B4P3Sb [P3m1] by HSE06 hybrid DFT → ΔEf -0.14 eV/atom
Al2TaW5 [P-4m2] by r2SCAN+SOC → ΔEf -0.12 eV/atom
Zn2Pt2Rh2VNb [C222] by AM05 (remark: doubtful: it includes the strain energy of another functional's geometry) → ΔEf -0.50 eV/atom
GaPt2Hf2Sb [I-42d] by DFT-LDA (remark: doubtful: it includes the strain energy of another functional's geometry) → ΔEf -0.96 eV/atom
MoNb4Si [Cmmm] by HSE06 hybrid DFT → ΔEf -0.23 eV/atom
W2CSi [Pmm2] by PET-MAD-S 1.6 (machine-learned potential) → ΔEf 0.07 eV/atom
SnPb6Se7 [R-3m] by DFT-LDA (remark: doubtful: it includes the strain energy of another functional's geometry) → ΔEf -0.52 eV/atom
CaSr2BaSe2S2 [P2/m] by r2SCAN meta-GGA → ΔEf -2.36 eV/atom
Cs2Te [Fm-3m] by MS0 → ΔEf -1.15 eV/atom [experimental value: Cs2Te (Pnma): formation enthalpy = -361.42 kJ/mol (solution calorimetry)]
Au2AlCaBa [I-4m2] by r2SCAN meta-GGA → ΔEf -0.63 eV/atom
Al2Ag2MgBa [P-3m1] by PET-MAD-S 1.6 (machine-learned potential) → ΔEf -0.25 eV/atom
ZnLuAg [P-62m] by r2SCAN meta-GGA → ΔEf -0.32 eV/atom
CuEuGe3 [I4mm] by vdW-DF2 → ΔEf -0.25 eV/atom
Ag4KCs3O4 [P1] by DFT (PBEsol) → ΔEf -0.76 eV/atom
Li4BaAs2 [R-3m] by DFT-LDA → ΔEf -0.90 eV/atom
ilmenite-type SnMgO3 by DFT (PBEsol) → ΔEf -2.16 eV/atom
HfMo2Si6 [C222] by PET-OMat-S (machine-learned potential) → ΔEf -0.43 eV/atom
Ni2RhTa [P4/mmm] by WC (remark: doubtful: it includes the strain energy of another functional's geometry) → ΔEf -0.46 eV/atom
Cd2BeS2Se [Imm2] by r2SCAN meta-GGA → ΔEf -0.83 eV/atom
MgCdSe2 [P-4m2] by WC → ΔEf -0.89 eV/atom
ScGaN2 [Amm2] by HSE06 hybrid DFT → ΔEf -1.03 eV/atom
Al2NiNb [Pmmn] by r2SCAN+rVV10 (remark: doubtful: it includes the strain energy of another functional's geometry) → ΔEf -0.40 eV/atom
PtRuMoTa [Pmmm] by WC → ΔEf -0.37 eV/atom
In4NP2As [P-4m2] by DFT (PBEsol) → ΔEf -0.05 eV/atom
HfNbB2 [Amm2] by vdW-DF3-opt1 → ΔEf -0.79 eV/atom
SnIn2Se [I-42d] by PET-OMAD-S (machine-learned potential) → ΔEf -0.18 eV/atom
HfNi2Si2 [I4/mmm] by RPA@r2SCAN → ΔEf -0.65 eV/atom
Ga2Al2TeSSe4 [Pm] by rVV10 → ΔEf -0.63 eV/atom
BaGeTeO6 [P-6c2] by HSE06 hybrid DFT (remark: doubtful: it includes the strain energy of another functional's geometry) → ΔEf -1.90 eV/atom
Mo2W2Se7S [P1] by r2SCAN+rVV10 → ΔEf -0.73 eV/atom
Sn2CuTi6 [P-62m] by HSE06 hybrid DFT → ΔEf -0.20 eV/atom
GaInTe3 [P21/m] by HSE06+D3(BJ) → ΔEf -0.26 eV/atom